{"compound": "cubic TiPbBa2O6", "space_group": "Fm-3m", "method": "PBE", "enthalpy of formation [eV atom⁻¹]": -2.36}
{"compound": "trigonal ordered AlSe0.75S0.25", "space_group": "P3m1", "system": "-0.5% biaxial strain in the (0001) plane", "method": "r²SCAN+rVV10", "calculated band gap [eV]": 1.54}
{"compound": "tetragonal PbNa", "space_group": "P4/mmm", "method": "PBEsol", "minimum optical phonon frequency ω_min at the Γ point (imaginary modes negative) [cm⁻¹]": 101.7}
{"compound": "monoclinic ZnCdSeTe", "space_group": "Pm", "method": "Stillinger-Weber (force field)", "volume per atom [Å3/atom]": 28.0}
{"compound": "cubic VMg4N4", "space_group": "P-43m", "system": "+1.2% biaxial strain in the (001) plane", "method": "r²SCAN+rVV10", "magnetization M [Bohr magnetons per atom]": 0.11}
{"compound": "rhombohedral Zn3Mg2S3Se2", "space_group": "R3m", "method": "PBE", "enthalpy of formation [eV atom⁻¹]": -0.97}
{"compound": "Sr2HfRuO6", "space_group": "C2/m", "system": "+4.5% biaxial strain in the (001) plane", "method": "r2SCAN", "volume per atom [Å3/atom]": 13.5}
{"compound": "orthorhombic Sn3SiGe2", "space_group": "Imm2", "method": "r2SCAN", "volume per atom [Å3/atom]": 28.3}
{"compound": "cubic Y3BePS4", "space_group": "P-43m", "method": "PBE", "static dielectric constant": 11.6}
{"compound": "zinc-blende cuprous chloride", "method": "HSE06", "calculated direct gap Eg,dir [eV]": 2.348, "measured": "band gap 3.4 eV (direct)"}
{"compound": "hexagonal VNb2Ta3N6", "space_group": "P-6", "method": "PBEsol", "volume per atom [Å3/atom]": 11.0}
{"compound": "tetragonal potassium scandium tetrafluoride", "space_group": "I-4m2", "method": "SCAN", "enthalpy of formation [eV atom⁻¹]": -3.72}